{"formula": "(001) Mo6W3NbTa2 surface", "sg": "Immm, #71", "case": "20.1 Å film", "xc": "r2SCAN+SOC", "remark": "doubtful: it includes the strain energy of another functional's geometry", "surface energy per unit area [J/m2]": 3.17}
{"formula": "(001) GeO2 surface", "sg": "Pnma, #62", "case": "12.2 Å film", "xc": "PBEsol", "surface energy per unit area [J/m2]": 1.60}
{"formula": "(101) Ta4GeSi surface", "sg": "P4/mcc, #124", "case": "3.9 Å film", "xc": "rev-vdW-DF2", "remark": "doubtful: it includes the strain energy of another functional's geometry", "surface energy per unit area [J/m2]": 2.40}
{"formula": "PdSn", "sg": "P63/mmc", "case": "(10-10) surface, 14.1 Å film", "xc": "N12", "remark": "doubtful: it includes the strain energy of another functional's geometry", "surface energy per unit area [J/m2]": 0.87}
{"formula": "(001) Pb2STe surface", "sg": "C2/m, #12", "case": "7.2 Å film", "xc": "r2SCAN+rVV10", "remark": "doubtful: it includes the strain energy of another functional's geometry", "surface energy per unit area [J/m2]": 0.52}
{"formula": "YSc5P6", "sg": "C2/m", "case": "(010) surface, 5.6 Å film", "xc": "HSE06", "remark": "doubtful: it includes the strain energy of another functional's geometry", "surface energy per unit area [J/m2]": 1.81}
{"formula": "(100) ZnCdSSe surface", "sg": "Pmn2_1, #31", "case": "14.2 Å film", "xc": "Stillinger-Weber (force field)", "surface energy per unit area [J/m2]": 0.93}
{"formula": "MoRhCo2", "sg": "P3m1", "case": "(11-20) surface, 5.3 Å film", "xc": "PBEsol", "surface energy per unit area [J/m2]": 2.73}